DFT results

ScLu<sub>3</sub>H<sub>4</sub>O<sub>4</sub>Se<sub>4</sub> [Cm]
functional: HSE
mean interatomic distance between lutetium and its 3 nearest neighbouring atoms: 2.314 Å
mean interatomic distance between scandium and its 3 nearest neighbouring atoms: 2.212 Å